Computed values

| Compound | System | Theory | Remark | Thermochemical threshold energy at 0 K [eV] |
|---|---|---|---|---|
| gas-phase dissociative ionization e⁻ + RuH(hfac)(CO)2 → RuH(hfac)(CO) + CO⁺ + 2 e⁻ | hfac: hexafluoroacetylacetonato | r2SCAN-D4//ωB97X-D3(BJ) | not checked against measurements | 16.45 |